{"formula": "KBaHgSb(110)", "sg": "#216", "case": "t_film = 11.6 Å", "xc": "N12-SX", "VBM depth below vacuum [eV]": 3.0}
{"formula": "AcAt3(0001)", "sg": "#176", "case": "t_film = 9.8 Å", "xc": "SCAN+rVV10", "VBM depth below vacuum [eV]": 5.9}
{"formula": "Ga3AlAs2Sb2(010)", "sg": "#8", "case": "t_film = 8.4 Å", "xc": "hybrid DFT (HSE06)", "VBM depth below vacuum [eV]": 5.2}
{"formula": "Ba2ThS6(100)", "sg": "#137", "case": "t_film = 10.9 Å", "xc": "HISS", "VBM depth below vacuum [eV]": 5.2}
{"formula": "Tl5BiSe4(100)", "sg": "#12", "case": "t_film = 8.4 Å", "xc": "DFT (PBEsol)", "VBM depth below vacuum [eV]": 4.2}
{"formula": "Rb2AgNbS4", "case": "thin film exposing the (010) face, approximately 14 Å thick, with O on the outermost S sites", "xc": "DFT (r2SCAN)", "VBM depth below vacuum [eV]": 4.5}
{"formula": "ScTaO4(010)", "sg": "#31", "case": "t_film = 12.6 Å", "xc": "hybrid DFT (HSE06)", "VBM depth below vacuum [eV]": 8.1}
{"formula": "CuSnSbSe3(010)", "sg": "#11", "case": "t_film = 8.0 Å", "xc": "SCAN+rVV10", "VBM depth below vacuum [eV]": 5.0}
{"formula": "AcSCl(110)", "sg": "#216", "case": "t_film = 7.4 Å", "xc": "r2SCAN+rVV10", "VBM depth below vacuum [eV]": 4.9}
{"formula": "YTlSeTe(11-20)", "sg": "#187", "case": "t_film = 4.2 Å", "xc": "mBEEF", "VBM depth below vacuum [eV]": 5.8}
{"formula": "CaMg5P4(11-20)", "sg": "#164", "case": "t_film = 4.2 Å", "xc": "BEEF-vdW", "VBM depth below vacuum [eV]": 4.7}
{"formula": "Zn2Cr3O8(100)", "sg": "#12", "case": "t_film = 14.2 Å", "xc": "hybrid DFT (HSE06)", "VBM depth below vacuum [eV]": 7.0}